Computed values

Within r²SCAN, KCuMnS2 [I-4m2, No. 119] is found to have a maximum magnetic moment on an individual atom of 3.95 μ_B, a net magnetization of 0.00 T and an energy by which FM order is favored over the best competing order of -163.2 meV per magnetic atom.
Within r²SCAN, TlInO2F2 [F222, No. 22] is found to have a net magnetization of 0.0 μB per atom.
Within G0W0@r2SCAN, MgTa2S4 [Pnnm, No. 58] (start: r²SCAN) is found to have a smallest direct quasiparticle gap from G0W0 on top of r2SCAN of 1.45 eV and a difference between the direct and fundamental band gaps (G0W0 from r2SCAN) of 0.49 eV.
Within r2SCAN+rVV10, beryllium fluoride (BeF2) [P-62c, No. 190] is found to have a net magnetization of 0.0 μB per atom.
Li2SnCl6 [P-31c, No. 163] was studied in r²SCAN, where its calculated band-gap energy equals 3.4 eV.
Within GGA-PBE, imiterite Ag2HgS2 is found to have a formation energy per atom of -0.1 eV per atom.
Within HSE, Hg2P2Se6 [C2/c, No. 15] is found to have a calculated band-gap energy of 1.9 eV.
Mg2In2Se5 [P1, No. 1] was studied in r2SCAN+rVV10, where its formation energy per atom equals -1.0 eV per atom.
CuW3TeI5 [P-1, No. 2] was studied in r²SCAN, where its net magnetization equals 0.0 μB per atom.
Within HSE, RbNi(SeH)Se [Fmm2] is found to have a calculated band-gap energy of 1.4 eV.
Within r²SCAN, Cs3NbF8 [I-42m, No. 121] is found to have a net magnetization of 0.0 μB per atom.
Within r2SCAN+D3, BaLaO2Br [I41/amd, No. 141] is found to have a calculated smallest direct band-gap energy E_g,dir of 3.93 eV.
ReNi2Os [Cmcm] was studied in r²SCAN, where its net magnetization equals 0.0 μB per atom.
LiYZr7O16 [F-43m, No. 216] was studied in HSE, where its calculated band-gap energy equals 5.7 eV.
LiBaLaWO6 [R3] was studied in r²SCAN, where its net magnetization equals 0.0 μB per atom.
Within r²SCAN, Th3InN [Pm-3m, No. 221] is found to have a volume of 25 Å3/atom.
Hg3Re2O8S2 [I213, No. 199] was studied in HSE, where its volume equals 21 Å3/atom.
Sr2Ni3Te2O12 [C2] was studied in r²SCAN, where its formation energy per atom equals -1.7 eV per atom.
Y2ThMn4Ge4 [I4/mmm] was studied in r²SCAN, where its formation energy per atom equals -0.7 eV per atom.
Within r²SCAN, NaAlS2 [R-3m, No. 166] is found to have a volume of 18 Å3/atom.
BaTm2O4 [Cmcm, No. 63] was studied in GGA-PBE, where its volumetric mass density equals 8.28 g/cm^3 and its energy relative to the most stable decomposition products equals 40 meV per atom.
LiZnInP2 [P-4m2] was studied in r²SCAN, where its volumetric mass density equals 4.23 g/cm^3, its energy relative to the most stable decomposition products equals 47 meV per atom and its atomisation energy per atom equals 2.94 eV per atom.
MgRhB [P-62m, No. 189] was studied in GGA-PBE, where its net magnetization equals 0.0 μB per atom.
Within r²SCAN, U3Ir3Zn3H2 [P-62m, No. 189] is found to have a calculated band-gap energy of 0.0 eV.